Simulation summary

monoclinic HfO2 (P21/c), vacancy of Hf next to interstitial H, net spin 1 μB at charge 0 and 0 μB at charge -1 / DD-r2SCAN (remark: the host also self-traps holes; from an extrapolated curve; such barriers missed their lab check, and real ones can be far lower) / classical barrier to hole trapping by the defect in charge state -1, from configuration-coordinate curves 0.10 eV
wurtzite GaN, (In(Ga)–Fe(Ga)) defect complex, total magnetic moment 4 μB for q = +1 and 5 μB for q = 0 / DD-r2SCAN (remark: from an extrapolated curve; such barriers missed their lab check, and real ones can be far lower) / classical barrier to hole trapping by the defect in charge state 0, from configuration-coordinate curves 0.01 eV / Marcus hole-capture barrier, q = 0 0.02 eV
diamond cubic Si (Fd-3m), O on Si's site, net spin 1 μB at charge +1 and 0 μB at charge 0 / HSE06 (remark: it has rearranged away from the named sites; a lower electronic state was found; one vibration describes it poorly; such barriers missed their lab check, and real ones can be far lower) / classical barrier to hole trapping by the defect in charge state 0, from configuration-coordinate curves 0.11 eV
beta-Si3N4 (P6_3/m), (C(Si)–Al(Si)) defect complex, total magnetic moment 2 μB for q = +1 and 1 μB for q = 0 / HISS (remark: the same atoms are lower as another defect; a lower electronic state was found; a real capture probably passes through an excited state; such barriers missed their lab check, and real ones can be far lower) / classical barrier to hole trapping by the defect in charge state 0, from configuration-coordinate curves 0.07 eV / Marcus hole-capture barrier, q = 0 0.07 eV
wurtzite ZnO, (Vac(O)–Cu(Zn)) defect complex, total magnetic moment 0 μB for q = +1 and 1 μB for q = 0 / HISS (remark: a lower electronic state was found; one charge is never the lowest (negative U); one vibration describes it poorly; the carrier changes its orbital on the way; such barriers missed their lab check, and real ones can be far lower) / classical barrier to hole trapping by the defect in charge state 0, from configuration-coordinate curves 0.00 eV
β-Ga2O3 (C2/m), (Vac(O)–C(O)) defect complex, first O site 3-coordinate by Ga, mean 1.91 Å, second O site 4-coordinate by Ga, mean 2.01 Å, spin-only moments 0 μB (charge 0) and 1 μB (charge -1) / DD-r2SCAN (remark: one charge is never the lowest (negative U); one vibration describes it poorly; from an extrapolated curve; such barriers missed their lab check, and real ones can be far lower) / classical barrier to electron trapping by the defect in charge state 0, from configuration-coordinate curves 0.35 eV / Marcus barrier for conduction-band electron capture by the 0 charge state 0.22 eV
hexagonal La2O3, Co(La) center, total magnetic moment 4 μB for q = 0 and 3 μB for q = -1 / r²SCAN (remark: the host also self-traps holes; from an extrapolated curve; such barriers missed their lab check, and real ones can be far lower) / classical barrier to hole trapping by the defect in charge state -1, from configuration-coordinate curves 0.13 eV
4H-SiC (P63mc), B on C's site next to a vacancy of Si, on the hexagonal site of Si and the quasi-cubic site of C, net spin 1 μB at charge +2 and 0 μB at charge +1, in a metastable form at charge +1 / r²SCAN (remark: it has rearranged away from the named sites; a lower state was found; one charge is never the lowest (negative U); the same atoms are lower as another defect; from an extrapolated curve; such barriers missed their lab check, and real ones can be far lower) / classical barrier to electron trapping by the defect in charge state +2, from configuration-coordinate curves 1.82 eV
alpha-Al2O3 (R-3c), interstitial Al, net spin 1 μB at charge 0 and 0 μB at charge -1, in a metastable form at charge 0 / HISS (remark: such barriers missed their lab check, and real ones can be far lower) / classical barrier to electron trapping by the defect in charge state 0, from configuration-coordinate curves 0.00 eV / Marcus barrier for conduction-band electron capture by the 0 charge state 0.00 eV
m-ZrO2, C(O) center, at the O site with 3 Zr neighbors (average distance 2.09 Å), spin moment 0 μB in the +4 charge state and 1 μB in the +3 charge state / HSE06 (remark: it has rearranged away from the named sites; from an extrapolated curve; such barriers missed their lab check, and real ones can be far lower) / classical barrier to electron trapping by the defect in charge state +4, from configuration-coordinate curves 0.59 eV
bixbyite In2O3 (Ia-3), As on O's site, net spin 1 μB at charge +2 and 0 μB at charge +1 / DD-r2SCAN (remark: it has rearranged away from the named sites; one charge is never the lowest (negative U); the host also self-traps holes; from an extrapolated curve; such barriers missed their lab check, and real ones can be far lower) / classical barrier to hole trapping by the defect in charge state +1, from configuration-coordinate curves 0.55 eV
rutile TiO2 (P4_2/mnm), Y(Ti) center, total magnetic moment 1 μB for q = 0 and 0 μB for q = -1 / HSE06 (remark: depends on the cell's size; such barriers missed their lab check, and real ones can be far lower) / classical barrier to electron trapping by the defect in charge state 0, from configuration-coordinate curves 0.65 eV
zinc-blende GaAs (F-43m), F on As's site, net spin 1 μB at charge +1 and 0 μB at charge 0 / HISS (remark: one charge is never the lowest (negative U); it has rearranged away from the named sites; one vibration describes it poorly; such barriers missed their lab check, and real ones can be far lower) / classical barrier to electron trapping by the defect in charge state +1, from configuration-coordinate curves 0.15 eV
InGaZnO4 (P2/m), (N(O)–Li(Zn)) defect complex, no cation disorder, O site with first shell of 2 Ga + 2 Zn at mean distance 2.03 Å, net spin moment 1 μB in charge state -1 and 0 μB in charge state -2 / HISS (remark: the pair isn't bound at some charges; such barriers missed their lab check, and real ones can be far lower) / classical barrier to electron trapping by the defect in charge state -1, from configuration-coordinate curves 0.19 eV / Marcus barrier for conduction-band electron capture by the -1 charge state 0.19 eV / classical barrier to hole trapping by the defect in charge state -2, from configuration-coordinate curves 0.92 eV / Marcus hole-capture barrier, q = -2 0.70 eV
HfZrO4 (Pc), Sb(Hf) center, net magnetization 1 μB (q = -2), 0 μB (q = -3), metastable geometry for q = -2 / HISS (remark: one charge is never the lowest (negative U); the same atoms are lower as another defect; such barriers missed their lab check, and real ones can be far lower) / classical barrier to electron trapping by the defect in charge state -2, from configuration-coordinate curves 0.00 eV / Marcus barrier for conduction-band electron capture by the -2 charge state 0.01 eV
cubic Y2O3 (Ia-3), Bi on Y's site, on the Y site with 6 O neighbours at a mean 2.28 Å, net spin 0 μB at charge 0 and 1 μB at charge -1 / HISS (remark: one charge is never the lowest (negative U); such barriers missed their lab check, and real ones can be far lower) / classical barrier to electron trapping by the defect in charge state 0, from configuration-coordinate curves 0.01 eV / Marcus barrier for conduction-band electron capture by the 0 charge state 0.02 eV